tetragonal K<sub>2</sub>SrSnTe<sub>4</sub> in I-42m by HSE12s → minimum optical phonon frequency ω<sub>min</sub> at the Γ point (imaginary modes negative) 49.06 cm^-1
trigonal Nb<sub>3</sub>Co<sub>2</sub>Cu in P-3m1, +1% axial strain in the [11-20] direction by DFT-PBEsol → minimum optical phonon frequency ω<sub>min</sub> at the Γ point (imaginary modes negative) 109.0 cm^-1
hexagonal ZnMoN<sub>2</sub> in P6<sub>3</sub>/mmc by DFT-PBEsol → minimum optical phonon frequency ω<sub>min</sub> at the Γ point (imaginary modes negative) 67.09 cm^-1, average electronic part of the relative permittivity 14.16, mean long-wavelength refractive index 3.764
orthorhombic Zr<sub>3</sub>Ru in Immm by optB88-vdW → minimum optical phonon frequency ω<sub>min</sub> at the Γ point (imaginary modes negative) 109.6 cm^-1
AgAu in Pmma by N12 → minimum optical phonon frequency ω<sub>min</sub> at the Γ point (imaginary modes negative) 59.99 cm^-1
rhombohedral ordered BaSe<sub>0.5</sub>Te<sub>0.5</sub> in R3m by DFT-PBEsol → minimum optical phonon frequency ω<sub>min</sub> at the Γ point (imaginary modes negative) 63.47 cm^-1
TaCo3S4 in P-43m, on the lattice of VCo3S4 by DFT-r2SCAN → minimum optical phonon frequency ω<sub>min</sub> at the Γ point (imaginary modes negative) 109.1 cm^-1
trigonal CaSn<sub>2</sub> in P-3m1, uniaxial [11-20] strain of +4.5%, laterally clamped by DFT (LDA) → minimum optical phonon frequency ω<sub>min</sub> at the Γ point (imaginary modes negative) 118.0 cm^-1
trigonal Hg<sub>6</sub>SSe<sub>2</sub>Te<sub>3</sub> in P3m1 by DFT-r2SCAN → minimum optical phonon frequency ω<sub>min</sub> at the Γ point (imaginary modes negative) 13.12 cm^-1
monoclinic Rb4H4TeSSe2 in Cm, no. 8, on the lattice of Cs4H4TeSSe2 by DFT-PBEsol → minimum optical phonon frequency ω<sub>min</sub> at the Γ point (imaginary modes negative) 21.58 cm^-1, average electronic part of the relative permittivity 3.014, mean long-wavelength refractive index 1.736
monoclinic ZrPtS<sub>2</sub>Se<sub>2</sub> in C2/m by rVV10 → minimum optical phonon frequency ω<sub>min</sub> at the Γ point (imaginary modes negative) -99.28 cm^-1
trigonal GaAl<sub>2</sub>BSb<sub>4</sub> in P3m1 by DFT-PBEsol (remark: metallic, and in good metals electrons carry most of the heat; the lattice part leaves out scattering by electrons, so may be too high) → minimum optical phonon frequency ω<sub>min</sub> at the Γ point (imaginary modes negative) 36.76 cm^-1, orientation-averaged phonon thermal conductivity at 300 K 14.62 W m⁻¹ K⁻¹, 300 K lattice thermal conductivity (LTC) transverse to the c axis 16.48 W m⁻¹ K⁻¹, lattice thermal conductivity (κ<sub>xx</sub> + κ<sub>yy</sub> + κ<sub>zz</sub>)/3 at 300 K with one isotope per element 14.97 W m⁻¹ K⁻¹
trigonal KScS<sub>2</sub> in P-3m1 by DFT-r2SCAN → minimum optical phonon frequency ω<sub>min</sub> at the Γ point (imaginary modes negative) 100.5 cm^-1, orientation-averaged phonon thermal conductivity at 300 K 6.032 W m⁻¹ K⁻¹, 300 K lattice thermal conductivity (LTC) transverse to the c axis 7.299 W m⁻¹ K⁻¹, c-axis component of the lattice thermal conductivity tensor at 300 K 3.498 W m⁻¹ K⁻¹, lattice thermal conductivity (κ<sub>xx</sub> + κ<sub>yy</sub> + κ<sub>zz</sub>)/3 at 300 K with one isotope per element 6.085 W m⁻¹ K⁻¹
rhombohedral Li<sub>4</sub>SrSb<sub>2</sub> in R-3m, +1.5% shear deformation between [1-100] and [0001] by DFT-HSE06 → minimum optical phonon frequency ω<sub>min</sub> at the Γ point (imaginary modes negative) 65.34 cm^-1
tetragonal Ti<sub>3</sub>C<sub>2</sub>N in I4/mmm by SevenNet-l3i5 (machine-learned potential) → minimum optical phonon frequency ω<sub>min</sub> at the Γ point (imaginary modes negative) 198.6 cm^-1
monoclinic GaCl<sub>2</sub>Br in C2/m, under an applied pressure of 4.5 GPa by r2SCAN+D3(BJ) → minimum optical phonon frequency ω<sub>min</sub> at the Γ point (imaginary modes negative) -28.31 cm^-1
rhombohedral ordered Cs<sub>0.5</sub>K<sub>0.5</sub>Br<sub>0.5</sub>I<sub>0.5</sub> in R3m, -1% axial strain in the [0001] direction by DFT-PBEsol → minimum optical phonon frequency ω<sub>min</sub> at the Γ point (imaginary modes negative) 53.90 cm^-1, average electronic part of the relative permittivity 2.819, mean long-wavelength refractive index 1.679, double refraction (n<sub>e</sub> − n<sub>o</sub>) 0.004
trigonal Cd<sub>3</sub>Zn<sub>3</sub>SeTe<sub>5</sub> in P3m1, under an applied pressure of 1.5 GPa by DFT-r2SCAN → minimum optical phonon frequency ω<sub>min</sub> at the Γ point (imaginary modes negative) 18.64 cm^-1
orthorhombic ordered Mg<sub>0.75</sub>Zn<sub>0.25</sub>O in Pmmm, under an applied pressure of 16 GPa by DFT-PBEsol → minimum optical phonon frequency ω<sub>min</sub> at the Γ point (imaginary modes negative) 177.6 cm^-1, orientation-averaged phonon thermal conductivity at 300 K 34.22 W m⁻¹ K⁻¹, lattice thermal conductivity (κ<sub>xx</sub> + κ<sub>yy</sub> + κ<sub>zz</sub>)/3 at 300 K with one isotope per element 36.33 W m⁻¹ K⁻¹
tetragonal Sc<sub>3</sub>Ti<sub>3</sub>Ru<sub>2</sub>Al<sub>4</sub> in I4/mmm, +4.5% shear deformation between [100] and [001] by DFT-PBEsol → minimum optical phonon frequency ω<sub>min</sub> at the Γ point (imaginary modes negative) 124.6 cm^-1
orthorhombic ordered BaSe<sub>0.25</sub>S<sub>0.5</sub>Te<sub>0.25</sub> in Pmmm, uniaxial [001] strain of +1.5%, laterally clamped by DFT-r2SCAN → minimum optical phonon frequency ω<sub>min</sub> at the Γ point (imaginary modes negative) 37.78 cm^-1, average electronic part of the relative permittivity 4.701, mean long-wavelength refractive index 2.168
trigonal BaZn<sub>2</sub>MgSi<sub>2</sub>O<sub>8</sub> in P-3 by DFT-r2SCAN → minimum optical phonon frequency ω<sub>min</sub> at the Γ point (imaginary modes negative) 113.8 cm^-1
anatase TiO<sub>2</sub> in I4<sub>1</sub>/amd, uniaxial [100] strain of +1.5%, laterally clamped by DFT-PBEsol → minimum optical phonon frequency ω<sub>min</sub> at the Γ point (imaginary modes negative) 102.7 cm^-1, average electronic part of the relative permittivity 6.684, mean long-wavelength refractive index 2.585; vs experimental value: unstrained TiO2 (anatase, I41/amd): electronic permittivity = 6.25 (at 600 nm), refractive index = 2.45
cubic Sr<sub>3</sub>YO in Pm-3m by SevenNet-l3i5 (machine-learned potential) → minimum optical phonon frequency ω<sub>min</sub> at the Γ point (imaginary modes negative) 23.21 cm^-1